r²SCAN+rVV10 and r²SCAN run on rhombohedral CaLaAsTe (R3m) finished: electron Frohlich coupling = 0.889, electron polaron binding = 23 meV, electron polaron mass = 0.44 m_e, hole Frohlich coupling = 1.07, hole polaron binding = 27 meV, hole polaron mass = 0.75 m_e
r2SCAN meta-GGA run on SrC2O2N2 (R3c) finished: electron Frohlich coupling = 8.10, hole Frohlich coupling = 11.0, mean longitudinal polar phonon = 36 meV